{"formula": "tetragonal Hf3Te2", "sg": "I4/mmm", "case": "Ti on the Hf site (10-fold site), 6.67% Ti", "xc": "r2SCAN+D3(BJ)", "density of states within about 0.4 eV of the Fermi level [states/eV per atom]": 0.554}
{"formula": "orthorhombic C4NZr5(001)", "sg": "Immm", "case": "16.4 Å film", "xc": "hybrid DFT (HSE06)", "theoretical band gap [eV]": 0.0}
{"formula": "monoclinic HfIr6Sc4Ti3", "sg": "Cm", "xc": "PET-MAD-S 1.6 (machine-learned potential)", "transverse speed of sound in a polycrystal [km/s]": 2.395, "elastic Debye temperature [K]": 304.6}
{"formula": "hexagonal GaPtTi(11-20)", "sg": "P63/mmc", "case": "6.5 Å film", "xc": "DFT (PBEsol)", "work function [eV]": 4.8}
{"formula": "Ni3GeTe2", "sg": "P63/mmc", "case": "sheet, 2 layers", "xc": "rMS-RPBEl", "work function [eV]": 4.1}
{"formula": "trigonal Al3AsGaN3", "sg": "P3m1", "case": "neutral N vacancy defect (next to 1 Al and 3 Ga), 32-atom cell, from the pure elements", "xc": "mBEEF", "remark": "doubtful: it includes the strain energy of another functional's geometry", "formation energy [eV]": 3.7}
{"formula": "cubic Co4TaZr", "sg": "F-43m", "case": "Ir on the Co site, 1 in 16", "xc": "DFT (r2SCAN)", "lattice constant a [Å]": 6.884, "mean distance from the doped site to its 6 nearest neighbours [Å]": 2.501, "change in volume per atom [%]": 1.751}
{"formula": "triclinic C2Ge5Si5Sn2", "sg": "P1", "case": "neutral Ge-on-Si antisite (site 3 of 5), 28-atom cell, from the pure elements", "xc": "hybrid DFT (HSE06)", "remark": "doubtful: it includes the strain energy of another functional's geometry", "formation energy [eV]": 0.3}
{"formula": "tetragonal Ag5Ca4Mg", "sg": "P4/mmm", "case": "Hf on the Ca site (8-fold site), 1 in 16", "xc": "vdW-DF2", "density of states within about 0.4 eV of the Fermi level [states/eV per atom]": 0.609}
{"formula": "BaAlGeF", "sg": "P4/nmm", "case": "(101) surface, 11.6 Å film", "xc": "DFT (r2SCAN)", "ionization energy [eV]": 2.1}
{"formula": "YB4", "sg": "P4/mbm", "xc": "HLE17", "density of states within about 0.4 eV of the Fermi level [states/eV per atom]": 0.121}
{"formula": "tetragonal Au2GaLaZn(100)", "sg": "I-4m2", "case": "4.3 Å film", "xc": "DFT (PBEsol)", "work function [eV]": 4.1}
{"formula": "tetragonal Ir4NiY5(110)", "sg": "P4/mmm", "case": "4.7 Å film", "xc": "DFT (PBEsol)", "work function [eV]": 3.3}
{"formula": "SrSiO3", "sg": "Pm-3m", "case": "Pt substituting for Si, 1 in 8", "xc": "DFT (r2SCAN)", "substitution energy [eV]": 7.5}
{"formula": "monoclinic Pt2S2Se4Sn", "sg": "C2/m", "xc": "HSE06+D3", "mean spacing of the layers [Å]": 5.691}
{"formula": "tetragonal Hf4NiSn(101)", "sg": "P4/mcc", "case": "6.3 Å film", "xc": "hybrid DFT (HSE06)", "remark": "doubtful: it includes the strain energy of another functional's geometry", "surface energy [J/m²]": 1.7}